[revPBE] Nb2CAs MAX phase: G_iso = 118 GPa, Young's modulus (isotropic average) = 295 GPa, Poisson's ratio (polycrystalline average) = 0.253, single-crystal elastic constant C11 = 321 GPa, single-crystal elastic constant C12 = 107 GPa, single-crystal elastic constant C13 = 153 GPa